{"formula": "hexagonal Ba12Ni2Sn5", "sg": "P-6, #174", "xc": "DFT-r2SCAN", "average volume per atom [Å³ per atom]": 40.9}